{"compound": "tetragonal ZnCo₂Sc₃", "space_group": "P4/mmm, No. 123", "method": "PET-OMat-S (machine-learned potential)", "arithmetic mean of the Voigt and Reuss shear moduli [GPa]": 46.51, "VRH Young's modulus [GPa]": 120.2, "C11 [GPa]": 162.2, "C12 [GPa]": 77.72, "C13 [GPa]": 67.66, "C33 [GPa]": 127.6}